At the DFT (LDA) level, the neutral silicon vacancy (site 1 of 5) in GeSi₈C₃ [Pmm2] (24-atom cell) shows an electronic density of states near the Fermi level (within about 0.4 eV) of 0.208 states/eV per atom.

According to DFT-HSE06, CrRu₃ [Imm2] has an electronic density of states near the Fermi level (within about 0.4 eV) of 0.772 states/eV per atom.

At the mBEEF level, Cr3Al [Pm-3n] shows an electronic density of states near the Fermi level (within about 0.4 eV) of 0.647 states/eV per atom.

At the r2SCAN+D3(BJ)-ATM level, Pd₁₃Ag₃ [Amm2] shows an electronic density of states near the Fermi level (within about 0.4 eV) of 1.326 states/eV per atom.

At the DFT (LDA) level, Sn₂SiGe₃ [Pmm2] shows an electronic density of states near the Fermi level (within about 0.4 eV) of 0.109 states/eV per atom.

According to OFR2, La substituting for Ba in BaPt4Si4 [I4/m] (1 in 4) has an electronic density of states near the Fermi level (within about 0.4 eV) of 0.319 states/eV per atom.

At the DFT-HSE06 level, the neutral nitrogen self-interstitial in Ti₈N₃O [C2/m] (36-atom cell) shows an electronic density of states near the Fermi level (within about 0.4 eV) of 0.373 states/eV per atom.

According to SOGGA11, Si substituting for Ga in InGaS2 [I4/mcm] (1 in 8) has an electronic density of states near the Fermi level (within about 0.4 eV) of 0.056 states/eV per atom.

According to DFT-r2SCAN, the neutral nickel vacancy (4-fold site) in Y₂Ni₃IrGe₄ [P-4m2] (30-atom cell) has an electronic density of states near the Fermi level (within about 0.4 eV) of 0.441 states/eV per atom.

According to DFT-PBEsol, the neutral yttrium vacancy (site 1 of 3) in Y₅InAl₄ [P4/mmm] (40-atom cell) has an electronic density of states near the Fermi level (within about 0.4 eV) of 0.554 states/eV per atom.

According to vdW-DF2, a neutral Pt-on-Al antisite (next to 6 Al, 2 Cu and 6 Ni) in PtNi4CuAl6 [P4mm] (24-atom cell) has an electronic density of states near the Fermi level (within about 0.4 eV) of 0.399 states/eV per atom.

At the r2SCAN+rVV10 level, CoAuCuSn₃ [P-3m1] shows an electronic density of states near the Fermi level (within about 0.4 eV) of 0.468 states/eV per atom.

At the r2SCAN+D3(BJ) level, Al3Se4 [C2/m] shows an electronic density of states near the Fermi level (within about 0.4 eV) of 0.177 states/eV per atom.

According to DFT-r2SCAN, the neutral carbon vacancy (site 2 of 4) in Ta₆WC₇ [P-1] (42-atom cell) has an electronic density of states near the Fermi level (within about 0.4 eV) of 0.322 states/eV per atom.

At the HSEsol+SOC level, Sr4Sb3 [I-43d] shows an electronic density of states near the Fermi level (within about 0.4 eV) of 0.615 states/eV per atom.

At the MVS level, the neutral sulfur vacancy (site 4 of 8) in TaWV₂S₈ [P3m1] (36-atom cell) shows an electronic density of states near the Fermi level (within about 0.4 eV) of 0.289 states/eV per atom, a spin polarization around the Fermi energy of -36.94 %, a total spin magnetic moment of the cell of 7.5 Bohr magnetons and a largest local spin magnetic moment μ_spin of 0.953 Bohr magnetons.

At the DFT-PBEsol level, a neutral Ti-on-Cu antisite (9-fold site) in Ti3Cu4Si2 [P-62m] (27-atom cell) shows an electronic density of states near the Fermi level (within about 0.4 eV) of 0.662 states/eV per atom.

According to r2SCAN+rVV10, the neutral copper self-interstitial in Sc₃Cu₂Ga₉ [Immm] (42-atom cell) has an electronic density of states near the Fermi level (within about 0.4 eV) of 0.308 states/eV per atom.

According to DFT-PBEsol, FeAgCuO₄ [Imma] has an electronic density of states near the Fermi level (within about 0.4 eV) of 0.499 states/eV per atom, a spin polarization around the Fermi energy of -42.84 % and a largest local spin magnetic moment μ_spin of 1.837 Bohr magnetons.

According to DFT-r2SCAN, Nb₃Te₄ [P6₃/m] has an electronic density of states near the Fermi level (within about 0.4 eV) of 0.406 states/eV per atom.

At the DFT-HSE06 level, the neutral cobalt vacancy (site 2 of 3) in Mn₆Co₅Pt [Immm] (24-atom cell) shows an electronic density of states near the Fermi level (within about 0.4 eV) of 0.400 states/eV per atom, a spin polarization around the Fermi energy of -40.88 %, a total spin magnetic moment of the cell of 59.62 Bohr magnetons and a largest local spin magnetic moment μ_spin of 3.837 Bohr magnetons.

According to optB88-vdW, a germanium dopant on an aluminum site in Pd₃Al [I4/mcm] (1 in 8) has an electronic density of states near the Fermi level (within about 0.4 eV) of 0.546 states/eV per atom.

At the HISS level, a zinc dopant on a cobalt site in full-Heusler MnCo₂Al (1 in 16) shows an electronic density of states near the Fermi level (within about 0.4 eV) of 0.329 states/eV per atom, a spin polarization around the Fermi energy of -27.33 %, a total spin magnetic moment of the cell of 46.73 Bohr magnetons and a largest local spin magnetic moment μ_spin of 3.702 Bohr magnetons.

According to r2SCAN+SOC, Hf substituting for Zr (next to 1 N and 3 O) in Zr8N2O3 [C2/m] (1 in 16) has an electronic density of states near the Fermi level (within about 0.4 eV) of 0.396 states/eV per atom.

According to DFT-PBEsol, Mg₃Y₃CuZnGa [P3] has an electronic density of states near the Fermi level (within about 0.4 eV) of 0.769 states/eV per atom.

According to DFT-HSE06, a silver dopant on a palladium site (next to 8 Pd and 4 Te) in Pd₅Au₂Te [C2/m] (1 in 20) has an electronic density of states near the Fermi level (within about 0.4 eV) of 0.405 states/eV per atom.

According to SCAN+rVV10, Y₄ScP₅ [I4/m] has an electronic density of states near the Fermi level (within about 0.4 eV) of 0.083 states/eV per atom.

According to optB88-vdW, the neutral germanium vacancy (site 2 of 2) in Zr₂Ge [P31m] (27-atom cell) has an electronic density of states near the Fermi level (within about 0.4 eV) of 0.854 states/eV per atom.

At the BEEF-vdW level, Pd₅Ag₂Cu₂Sn₃ [Imm2] shows an electronic density of states near the Fermi level (within about 0.4 eV) of 0.379 states/eV per atom.

At the r2SCAN+D3(BJ) level, Nb₂WS₅Se [Cm] shows an electronic density of states near the Fermi level (within about 0.4 eV) of 0.574 states/eV per atom.

According to DFT-HSE06, an iridium dopant on a rhodium site in LaRhNiAl₂ [Cmme] (1 in 6) has an electronic density of states near the Fermi level (within about 0.4 eV) of 0.469 states/eV per atom.

According to AM05, Fe substituting for Sb in rhombohedral Sb [R-3m] (1 in 32) has an electronic density of states near the Fermi level (within about 0.4 eV) of 0.406 states/eV per atom.